Relaxed structures from a DFT study of interstitial N near the interface of SiO2 on Si3N4

They can include metastable forms and reference structures, such as a clean host or a free molecule. Learned potentials proposed many of the starting structures, and made any amorphous part.

A periodic cell (H11N82O75Si97, net moment 1 μB), relaxed in r2SCAN:
265
Lattice="11.3 0 0 0 11.3 0 0.0291 0.0511 25.4063" pbc="T T T"
O 6.321 10.14 0.116
Si 6.887 8.618 0.223
N 1.817 6.474 0.321
Si 3.23 9.732 0.286
O 10.517 10.587 0.317
O 9.008 5.908 0.351
N 10.737 7.864 0.409
Si 9.654 2.247 0.675
O 5.006 5.922 0.778
N 4.202 8.366 0.793
O 11.104 2.946 0.922
N 1.69 9.27 0.854
Si 1.172 2.012 1.043
Si 6.14 4.8 1.068
N 3.797 11.147 1.067
N 8.32 3.092 1.264
Si 3.497 3.828 1.304
Si 5.53 10.911 1.262
Si 10.03 6.614 1.389
N 6.287 1.038 1.598
O 2.579 2.534 1.648
N 5.106 3.512 1.707
N 9.286 0.869 1.829
N 6.649 7.961 1.809
Si 1.55 6.133 1.943
Si 10.642 11.123 1.879
N 11.229 5.505 1.97
Si 7.794 1.594 2.059
N 0.696 0.882 2.207
N 2.74 4.964 2.318
N 7.133 5.279 2.41
Si 5.051 8.411 2.352
Si 1.328 9.189 2.556
Si 5.54 2.157 2.708
Si 8.064 3.89 2.778
N 11.007 9.766 2.848
N 5.228 10.051 2.78
Si 7.422 6.92 2.929
N 9.177 7.104 2.88
H 10.294 9.049 2.941
Si 3.781 11.019 2.866
N 1.504 7.54 3.056
N 7.098 2.549 3.394
Si 11.011 4.606 3.42
H 3.655 6.861 3.429
N 2.41 10.18 3.488
N 4.33 1.265 3.618
N 0.912 3.423 3.719
N 9.526 3.83 3.698
N 4.431 7.463 3.656
Si 0.737 1.694 3.822
Si 2.413 4.244 3.835
H 9.73 1.759 4.075
N 10.514 1.271 4.474
Si 9.698 6.711 4.515
N 11.199 5.984 4.612
N 6.854 7.343 4.561
N 2.449 5.667 4.722
Si 1.372 6.916 4.709
N 1.988 1.132 4.892
N 3.457 3.522 4.98
Si 3.549 1.86 5.095
N 8.501 5.531 5.104
Si 5.264 7.178 5.129
Si 1.932 10.703 5.081
H 7.43 2.469 5.192
Si 9.087 3.991 5.423
N 0.39 10.375 5.691
Si 10.372 0.29 5.811
N 9.299 7.769 5.824
N 8.092 2.712 5.94
Si 7.826 6.813 5.896
Si 3.322 4.979 5.96
N 4.883 5.651 6.026
N 1.875 7.69 6.205
N 3.112 10.132 6.211
H 10.962 4.899 6.321
H 5.585 10.705 6.323
N 8.99 10.682 6.269
N 5.088 8.262 6.504
N 10.268 4.213 6.6
N 4.196 1.54 6.676
Si 3.382 8.514 6.778
Si 9.35 9.072 6.878
Si 4.321 11.128 6.928
N 10.857 0.818 7.339
N 2.288 5.162 7.373
Si 5.81 5.257 7.439
N 7.035 6.524 7.364
Si 0.461 10.598 7.411
Si 7.51 2.483 7.53
N 6.095 3.534 7.655
Si 1.837 6.792 7.743
N 7.733 9.15 7.702
Si 8.033 10.885 7.722
Si 6.37 8.113 7.764
N 6.854 0.87 7.875
N 10.808 9.259 7.952
Si 4.692 2.551 8.087
Si 10.317 3.735 8.204
N 1.718 0.113 8.273
N 0.647 3.105 8.294
N 3.184 7.69 8.32
Si 0.639 1.433 8.472
N 8.978 2.674 8.485
Si 1.985 4.056 8.641
N 4.303 10.818 8.634
N 3.297 3.091 8.902
N 4.908 5.523 8.866
N 0.594 6.937 8.956
Si 5.713 0.393 9.168
N 8.951 11.138 9.162
N 5.682 8.078 9.347
Si 0.244 8.587 9.331
Si 4.314 7.012 9.442
N 10.239 4.824 9.533
Si 9.461 1.438 9.585
H 5.279 4.955 9.621
Si 2.745 10.847 9.586
N 5.122 1.846 9.705
N 11.131 1.258 10.013
N 1.688 9.486 9.951
H 9.387 4.76 10.073
N 1.72 4.837 10.171
Si 0.231 5.715 10.194
N 6.552 10.653 10.177
Si 3.587 2.284 10.436
Si 5.791 9.214 10.572
Si 8.098 11.137 10.632
N 2.441 0.995 10.737
N 10.853 8.668 10.911
N 8.467 1.521 10.97
H 8.714 7.071 11.022
N 4.181 9.779 11.043
N 3.864 6.562 11.079
Si 0.678 0.845 11.418
Si 2.929 5.035 11.359
Si 1.114 9.175 11.535
N 3.686 3.492 11.718
N 11.067 6.184 11.837
Si 9.908 7.514 11.761
O 6.603 8.77 11.937
N 8.515 10.678 12.242
N 3.982 9.316 12.325
N 0.964 10.66 12.345
N 1.893 7.908 12.433
Si 9.015 1.088 12.507
Si 3.629 7.593 12.461
N 10.707 1.51 12.64
O 2.189 5.384 12.787
O 5.524 4.804 12.97
Si 1.036 6.526 12.96
Si 7.147 9.95 12.969
N 5.861 11.129 13.104
Si 4.481 3.572 13.292
N 9.557 8.162 13.312
H 10.024 9.059 13.41
Si 4.367 10.433 13.619
O 7.988 1.578 13.69
O 5.414 2.339 13.711
O 3.089 0.098 13.872
O 7.395 6.781 13.866
N 4.584 7.094 13.857
Si 1.572 10.768 13.932
Si 6.444 1.167 14.022
Si 5.95 6.009 13.955
O 1.175 2.932 14.141
Si 11.293 1.833 14.185
Si 8.339 7.979 14.498
O 3.518 3.763 14.632
O 0.763 6.803 14.556
N 7.415 9.435 14.609
O 1.536 9.358 14.683
O 0.624 0.448 14.77
N 4.715 9.612 15.095
O 10.191 2.292 15.254
Si 2.169 3.244 15.398
O 6.167 5.214 15.36
Si 4.428 7.947 15.358
O 6.352 0.536 15.534
Si 1.452 7.962 15.485
Si 6.242 10.196 15.709
O 2.964 7.575 15.918
O 9.017 7.805 15.958
O 2.368 1.84 16.234
O 1.383 4.298 16.408
O 5.57 7.437 16.413
Si 10.165 2.036 16.848
O 10.435 5.823 16.815
Si 6.283 6.004 16.762
O 0.714 8.245 16.886
O 8.688 1.518 17.178
Si 9.244 6.832 17.233
O 0.03 1.041 17.335
O 6.22 9.963 17.32
Si 1.634 0.905 17.386
Si 0.114 4.672 17.397
O 7.773 6.138 17.381
O 1.9 10.58 17.461
O 10.43 3.417 17.615
O 5.418 5.139 17.773
Si 1.161 9.259 18.091
O 4.667 2.776 18.346
Si 7.936 1.796 18.573
O 7.255 3.267 18.583
O 9.634 7.545 18.65
O 2.242 1.568 18.737
Si 5.77 3.903 18.737
O 11.056 9.739 18.741
Si 5.82 10.774 18.675
O 4.346 0.14 18.755
O 6.781 0.737 18.796
O 0.575 5.12 18.868
Si 3.812 1.634 19.119
O 2.058 8.402 19.168
Si 9.947 8.872 19.547
O 9.033 1.507 19.716
O 8.533 9.608 19.78
O 6.004 9.853 19.999
O 5.707 4.597 20.189
O 3.824 6.566 20.183
Si 0.728 4.976 20.473
Si 2.491 7.474 20.453
O 3.928 2.122 20.655
O 1.834 3.813 20.686
O 1.304 6.443 20.911
Si 7.363 9.855 20.891
O 10.59 8.752 21.045
Si 4.817 5.618 21.074
Si 8.965 0.999 21.252
O 10.65 4.544 21.27
Si 3.123 3.249 21.488
O 7.667 11.334 21.532
O 10.245 0.074 21.596
O 2.88 8.461 21.689
O 8.953 2.416 22.039
O 3.958 4.561 21.964
O 5.787 6.542 21.955
O 7.292 8.706 22.026
Si 10.843 9.968 22.123
O 1.124 10.268 22.345
Si 10.048 3.551 22.448
O 2.655 2.452 22.788
Si 6.816 7.388 22.865
Si 2.195 9.209 22.94
O 11.288 2.668 22.97
O 8.095 6.463 23.252
O 10.14 9.473 23.486
Si 1.405 2.924 23.664
O 9.358 4.325 23.697
O 1.449 4.608 23.734
O 1.283 8.145 23.766
O 3.687 6.541 23.98
O 3.232 9.826 24.038
Si 8.342 5.355 24.425
N 6.123 7.774 24.38
Si 2.549 5.497 24.554
H 9.565 1.796 24.716
O 1.507 1.861 24.886
O 6.927 4.76 25.001
Si 4.71 7.162 25.117
Si 9.976 9.268 25.075
O 3.369 4.233 25.16
O 8.458 8.876 25.331
Si 1.091 7.99 25.36

A periodic cell (H11N82O75Si97, net moment 1 μB), relaxed in r2SCAN:
265
Lattice="11.3 0 0 0 11.3 0 0.0291 0.0511 25.4063" pbc="T T T"
O 6.311 10.149 0.118
Si 6.879 8.628 0.228
N 1.806 6.48 0.322
Si 3.221 9.741 0.291
O 10.512 10.593 0.314
O 9.001 5.914 0.362
N 10.729 7.871 0.416
Si 9.647 2.261 0.673
O 4.997 5.936 0.781
N 4.195 8.376 0.797
O 11.099 2.956 0.924
N 1.683 9.277 0.861
Si 1.166 2.02 1.041
Si 6.131 4.815 1.072
N 3.786 11.157 1.068
N 8.317 3.108 1.27
Si 3.49 3.837 1.299
Si 5.521 10.923 1.26
Si 10.021 6.624 1.399
N 6.28 1.052 1.589
O 2.572 2.543 1.647
N 5.098 3.524 1.705
N 9.278 0.879 1.82
N 6.639 7.973 1.817
Si 1.541 6.14 1.943
Si 10.633 11.131 1.875
N 11.22 5.513 1.979
Si 7.788 1.606 2.054
N 0.69 0.887 2.203
N 2.73 4.97 2.313
N 7.119 5.292 2.42
Si 5.041 8.426 2.357
Si 1.318 9.196 2.562
Si 5.531 2.168 2.7
Si 8.052 3.902 2.783
N 5.219 10.066 2.78
Si 7.408 6.935 2.941
N 9.165 7.109 2.894
H 10.284 9.06 2.947
N 10.996 9.777 2.85
Si 3.768 11.027 2.862
N 1.49 7.546 3.06
N 7.087 2.556 3.391
Si 11 4.615 3.428
H 3.641 6.896 3.462
N 2.4 10.186 3.498
N 4.318 1.274 3.602
N 0.899 3.426 3.72
N 9.512 3.85 3.711
N 4.418 7.501 3.677
Si 0.724 1.697 3.816
Si 2.403 4.247 3.827
H 9.731 1.819 4.08
N 10.491 1.275 4.453
Si 9.677 6.71 4.53
N 11.18 5.987 4.623
N 6.847 7.377 4.576
N 2.431 5.668 4.716
Si 1.356 6.916 4.708
N 1.976 1.142 4.886
N 3.461 3.529 4.964
Si 3.539 1.867 5.071
N 8.465 5.54 5.125
Si 5.258 7.222 5.147
Si 1.912 10.716 5.087
H 7.473 2.435 5.152
Si 9.073 4.003 5.436
N 0.363 10.41 5.691
Si 10.319 0.304 5.792
N 9.295 7.767 5.845
N 8.123 2.672 5.915
Si 3.32 4.984 5.945
Si 7.809 6.84 5.919
N 4.867 5.689 6.011
N 1.864 7.684 6.203
N 3.071 10.14 6.244
H 5.573 10.688 6.251
N 8.96 10.663 6.264
H 10.925 4.933 6.359
N 5.079 8.291 6.545
N 4.199 1.528 6.637
N 10.233 4.245 6.633
Si 3.362 8.511 6.787
Si 9.331 9.07 6.893
Si 4.336 11.12 6.89
N 10.766 0.838 7.33
N 2.289 5.128 7.363
Si 5.81 5.277 7.405
N 7.018 6.558 7.391
Si 0.399 10.642 7.402
Si 7.485 2.476 7.485
N 6.088 3.554 7.535
Si 1.842 6.761 7.729
N 7.72 9.151 7.734
Si 8.009 10.883 7.721
N 6.822 0.842 7.815
Si 6.344 8.14 7.847
Si 4.717 2.559 8.003
N 10.791 9.283 7.956
Si 10.271 3.77 8.241
N 1.631 0.209 8.267
N 0.599 3.118 8.33
N 3.182 7.662 8.307
Si 0.486 1.462 8.509
N 8.905 2.724 8.49
Si 1.985 4.021 8.642
N 4.29 10.833 8.615
N 4.934 5.529 8.841
N 3.323 3.062 8.871
N 0.599 6.929 8.928
Si 5.718 0.38 9.164
N 8.824 11.18 9.204
Si 0.266 8.579 9.295
Si 4.315 7.003 9.432
Si 2.707 10.874 9.42
N 5.621 8.147 9.457
Si 9.302 1.494 9.617
N 5.284 1.927 9.59
N 10.236 4.837 9.581
H 5.327 4.982 9.601
N 1.742 9.504 9.902
N 10.955 1.253 10.025
H 9.346 4.936 10.046
N 1.738 4.827 10.153
Si 0.264 5.718 10.197
N 6.423 10.657 10.297
Si 3.826 2.366 10.387
N 2.906 0.891 10.674
Si 7.998 11.176 10.692
Si 5.829 9.146 10.839
N 10.893 8.658 10.864
N 8.314 1.593 11
N 3.866 6.51 11.025
H 8.779 7.028 11.051
Si 2.953 5.026 11.333
N 1.893 1.534 11.351
Si 0.323 0.859 11.539
Si 1.142 9.203 11.482
N 3.822 3.55 11.661
N 11.165 6.238 11.831
Si 9.965 7.528 11.763
O 6.993 8.752 11.939
N 4.426 9.181 11.905
Si 3.745 7.64 12.316
N 0.771 10.627 12.317
N 8.611 10.786 12.27
N 2.018 8.012 12.433
Si 8.895 1.21 12.546
N 10.56 1.62 12.703
O 2.24 5.405 12.76
Si 1.142 6.591 12.938
O 5.666 4.732 12.987
Si 7.351 9.948 13.024
N 5.998 11.072 13.061
Si 4.524 3.581 13.272
N 9.605 8.186 13.308
Si 4.523 10.241 13.324
H 10.165 9.018 13.476
O 3.143 11.073 13.524
O 7.898 1.676 13.743
O 5.285 2.228 13.657
N 4.65 7.052 13.754
Si 1.574 10.737 13.818
Si 6.022 5.984 13.941
O 7.469 6.766 13.908
Si 6.385 1.138 14.019
Si 0.018 1.932 14.181
O 1.127 3.099 14.18
O 0.792 6.842 14.516
Si 8.415 7.968 14.523
O 0.808 0.585 14.627
O 3.541 3.802 14.597
O 1.386 9.423 14.716
N 7.518 9.443 14.666
N 4.782 9.545 14.911
Si 4.464 7.913 15.244
O 10.214 2.287 15.281
Si 2.196 3.305 15.396
O 6.193 5.198 15.361
O 6.297 0.512 15.524
Si 1.46 8 15.46
Si 6.223 10.168 15.66
O 2.989 7.615 15.803
O 9.126 7.787 15.963
O 2.395 1.875 16.205
O 5.568 7.422 16.355
O 1.472 4.351 16.462
Si 6.297 6.011 16.748
O 10.441 5.763 16.837
Si 10.219 2.017 16.866
O 0.782 8.204 16.907
O 8.728 1.54 17.185
Si 9.283 6.812 17.244
Si 1.675 0.897 17.344
O 0.066 0.966 17.269
O 6.124 9.934 17.273
Si 0.176 4.669 17.431
O 7.786 6.171 17.369
O 1.951 10.57 17.45
O 10.569 3.359 17.668
O 5.444 5.154 17.778
Si 1.202 9.254 18.089
O 4.674 2.789 18.346
Si 7.944 1.787 18.563
O 7.259 3.257 18.59
Si 5.809 10.762 18.638
O 6.805 0.7 18.726
O 2.25 1.578 18.703
Si 5.78 3.911 18.738
O 9.671 7.527 18.66
O 11.086 9.729 18.729
O 4.353 0.153 18.767
O 0.592 5.168 18.899
Si 3.813 1.647 19.112
O 2.086 8.413 19.189
Si 9.976 8.868 19.54
O 9.028 1.501 19.718
O 8.555 9.598 19.77
O 6.02 9.84 19.961
O 5.714 4.597 20.194
O 3.833 6.569 20.2
Si 0.732 4.999 20.499
Si 2.505 7.484 20.473
O 3.914 2.129 20.65
O 1.827 3.823 20.703
Si 7.37 9.849 20.864
O 1.319 6.458 20.951
O 10.608 8.761 21.044
Si 4.825 5.615 21.083
Si 8.959 0.999 21.253
O 10.647 4.562 21.285
Si 3.119 3.254 21.493
O 7.661 11.329 21.514
O 10.239 0.08 21.608
O 2.895 8.475 21.706
O 8.947 2.421 22.037
O 3.964 4.559 21.971
O 5.795 6.534 21.969
O 7.287 8.707 22.01
Si 10.843 9.973 22.127
O 1.122 10.28 22.354
Si 10.04 3.558 22.452
O 2.652 2.455 22.792
Si 6.817 7.398 22.866
Si 2.194 9.221 22.947
O 11.28 2.675 22.973
O 8.1 6.481 23.265
O 10.135 9.47 23.486
Si 1.399 2.93 23.662
O 9.346 4.33 23.702
O 1.443 4.614 23.735
O 1.279 8.158 23.772
O 3.679 6.553 23.982
O 3.228 9.84 24.046
Si 8.337 5.366 24.432
N 6.118 7.785 24.382
Si 2.541 5.506 24.552
H 9.555 1.815 24.712
O 1.499 1.867 24.885
O 6.921 4.774 25.007
Si 4.704 7.174 25.117
Si 9.968 9.274 25.075
O 3.364 4.243 25.157
O 8.451 8.887 25.341
Si 1.083 7.998 25.364

A periodic cell (H11N82O75Si97, charge +1), relaxed in r2SCAN:
265
Lattice="11.3 0 0 0 11.3 0 0.0291 0.0511 25.4063" pbc="T T T"
O 6.302 10.137 0.134
Si 6.872 8.618 0.237
N 1.794 6.462 0.324
Si 3.211 9.722 0.298
O 10.509 10.582 0.312
O 8.987 5.896 0.365
N 10.719 7.857 0.417
Si 9.625 2.244 0.671
O 4.991 5.92 0.786
N 4.183 8.357 0.809
O 11.077 2.936 0.93
N 1.67 9.258 0.863
Si 1.149 2.007 1.036
Si 6.122 4.794 1.068
N 3.771 11.14 1.081
N 8.295 3.086 1.278
Si 3.477 3.82 1.304
Si 5.505 10.904 1.274
Si 10.009 6.607 1.394
N 6.261 1.031 1.612
O 2.552 2.531 1.655
N 5.085 3.506 1.714
N 9.261 0.859 1.823
N 6.627 7.959 1.827
Si 1.527 6.119 1.941
Si 10.618 11.114 1.87
N 11.205 5.494 1.983
Si 7.771 1.584 2.064
N 0.675 0.873 2.205
N 2.72 4.954 2.325
N 7.106 5.271 2.424
Si 5.027 8.407 2.364
Si 1.296 9.174 2.555
Si 5.515 2.152 2.713
Si 8.034 3.881 2.788
N 10.977 9.76 2.85
N 5.199 10.046 2.797
Si 7.396 6.912 2.937
N 9.152 7.088 2.896
H 10.263 9.043 2.933
Si 3.749 11.005 2.867
N 1.473 7.526 3.062
N 7.073 2.537 3.408
Si 10.981 4.594 3.427
H 3.631 6.863 3.458
N 2.376 10.167 3.496
N 4.296 1.254 3.622
N 0.883 3.409 3.731
N 9.495 3.824 3.719
N 4.401 7.474 3.686
Si 0.706 1.681 3.809
Si 2.387 4.228 3.833
H 9.707 1.79 4.045
N 10.467 1.267 4.449
Si 9.656 6.687 4.527
N 11.161 5.966 4.631
N 6.833 7.343 4.58
N 2.417 5.649 4.729
Si 1.335 6.894 4.701
N 1.944 1.119 4.904
N 3.436 3.504 4.985
Si 3.508 1.842 5.079
N 8.451 5.511 5.132
Si 5.25 7.185 5.145
Si 1.885 10.689 5.075
H 7.424 2.436 5.176
Si 9.052 3.977 5.44
N 0.327 10.367 5.67
Si 10.287 0.277 5.762
N 9.261 7.745 5.843
N 8.07 2.673 5.945
Si 7.786 6.802 5.922
Si 3.309 4.961 5.951
N 4.862 5.65 6.034
N 1.838 7.669 6.2
N 3.073 10.107 6.216
H 5.608 10.692 6.172
H 10.911 4.909 6.335
N 8.927 10.655 6.273
N 5.074 8.266 6.542
N 10.219 4.229 6.634
N 4.164 1.49 6.667
Si 3.354 8.474 6.754
Si 4.365 11.073 6.833
Si 9.279 9.045 6.882
N 10.751 0.81 7.308
N 2.288 5.127 7.374
Si 5.786 5.251 7.442
N 7.003 6.529 7.407
Si 0.329 10.579 7.372
Si 7.469 2.463 7.525
N 6.053 3.508 7.646
Si 1.82 6.749 7.721
Si 7.997 10.872 7.747
N 7.696 9.142 7.75
N 6.79 0.831 7.886
Si 6.33 8.116 7.853
Si 4.671 2.495 8.039
N 10.739 9.233 7.95
N 1.626 0.132 8.172
Si 10.271 3.757 8.235
N 0.619 3.106 8.292
N 3.173 7.647 8.289
Si 0.518 1.443 8.422
N 8.921 2.696 8.493
N 4.31 10.721 8.562
Si 1.97 4.044 8.651
N 3.309 3.09 8.908
N 4.913 5.528 8.878
N 0.557 6.863 8.915
Si 5.684 0.309 9.196
Si 2.69 10.621 9.211
N 8.867 11.173 9.201
Si 0.21 8.505 9.28
Si 4.299 7.016 9.435
N 5.616 8.141 9.47
Si 9.371 1.478 9.612
N 10.229 4.788 9.611
H 5.354 5.035 9.649
N 5.11 1.79 9.691
N 1.719 9.342 9.816
N 11.056 1.273 9.99
H 9.387 4.723 10.165
N 1.732 4.81 10.194
Si 0.24 5.691 10.226
N 6.463 10.627 10.3
N 2.19 0.435 10.517
Si 3.808 2.56 10.467
Si 8.036 11.177 10.69
N 10.882 8.662 10.87
Si 5.857 9.128 10.859
N 8.39 1.589 10.996
N 3.846 6.568 11.036
N 2.384 1.54 11.059
H 8.767 7.037 11.09
Si 2.942 5.113 11.373
Si 1.154 9.182 11.444
Si 0.485 0.84 11.453
N 3.861 3.685 11.726
Si 9.956 7.539 11.791
N 11.158 6.246 11.852
N 4.436 9.225 11.904
O 7.006 8.747 11.973
Si 3.754 7.686 12.339
N 0.898 10.649 12.291
N 8.666 10.771 12.254
N 2.016 8.031 12.43
Si 9.002 1.19 12.528
N 10.691 1.597 12.642
O 2.23 5.444 12.801
O 5.751 4.801 12.994
Si 1.131 6.627 12.965
Si 7.395 9.964 13.031
N 6.054 11.106 13.044
Si 4.615 3.662 13.319
N 9.639 8.215 13.335
Si 4.58 10.284 13.329
H 10.203 9.047 13.485
O 3.213 11.157 13.49
O 5.387 2.289 13.605
O 7.997 1.666 13.721
N 4.677 7.1 13.76
Si 1.661 10.747 13.824
Si 6.464 1.176 13.996
Si 6.068 6.048 13.966
O 7.512 6.821 13.953
O 1.232 3.067 14.136
Si 0.095 1.923 14.151
O 0.81 6.89 14.54
O 0.858 0.569 14.623
O 3.613 3.831 14.623
Si 8.459 8.021 14.568
O 1.517 9.434 14.709
N 7.557 9.494 14.679
N 4.816 9.589 14.911
O 10.275 2.288 15.228
Si 4.501 7.954 15.264
Si 2.252 3.314 15.397
O 6.205 5.237 15.373
O 6.336 0.565 15.502
Si 1.512 8.024 15.489
Si 6.259 10.222 15.667
O 3.036 7.622 15.833
O 9.173 7.855 16
O 2.441 1.885 16.199
O 1.495 4.363 16.426
O 5.621 7.466 16.355
Si 10.245 2.04 16.825
O 10.495 5.811 16.821
Si 6.336 6.046 16.764
O 0.809 8.256 16.91
O 0.098 1.003 17.247
O 8.752 1.573 17.152
Si 9.332 6.844 17.257
O 6.145 9.98 17.268
Si 1.705 0.927 17.353
Si 0.205 4.691 17.409
O 7.836 6.196 17.354
O 1.975 10.602 17.468
O 10.573 3.396 17.606
O 5.489 5.196 17.8
Si 1.222 9.29 18.112
O 4.703 2.825 18.347
Si 7.98 1.812 18.546
O 7.294 3.283 18.589
Si 5.831 10.799 18.643
O 6.834 0.732 18.708
O 2.276 1.625 18.7
Si 5.816 3.938 18.75
O 9.717 7.534 18.68
O 11.101 9.756 18.742
O 4.375 0.191 18.762
O 0.623 5.154 18.885
Si 3.84 1.684 19.114
O 2.103 8.432 19.195
Si 9.999 8.882 19.557
O 9.066 1.5 19.694
O 8.568 9.592 19.779
O 6.036 9.864 19.953
O 5.735 4.61 20.209
O 3.838 6.573 20.201
Si 0.745 5.001 20.492
Si 2.514 7.49 20.475
O 3.938 2.151 20.654
O 1.84 3.83 20.709
O 1.32 6.466 20.936
Si 7.38 9.859 20.868
Si 4.832 5.623 21.09
O 10.633 8.772 21.055
Si 8.976 1.009 21.236
O 10.656 4.569 21.273
O 7.675 0.044 21.498
Si 3.131 3.263 21.502
O 10.249 0.089 21.612
O 2.896 8.477 21.713
O 8.95 2.435 22.009
O 3.972 4.568 21.982
O 5.791 6.552 21.974
O 7.283 8.724 22.021
Si 10.85 9.985 22.141
Si 10.042 3.567 22.437
O 1.127 10.289 22.383
O 2.656 2.453 22.793
Si 6.815 7.41 22.871
O 11.275 2.675 22.966
Si 2.193 9.216 22.955
O 8.094 6.488 23.271
O 10.124 9.468 23.487
Si 1.395 2.924 23.654
O 9.341 4.331 23.691
O 1.44 4.607 23.731
O 1.275 8.146 23.771
O 3.675 6.544 23.989
O 3.229 9.824 24.058
Si 8.328 5.36 24.424
N 6.112 7.78 24.392
Si 2.538 5.494 24.552
H 9.532 1.803 24.709
O 1.487 1.864 24.883
O 6.915 4.759 25.005
Si 4.7 7.161 25.122
Si 9.96 9.262 25.074
O 3.355 4.23 25.164
Si 1.072 7.98 25.36
O 8.445 8.88 25.358
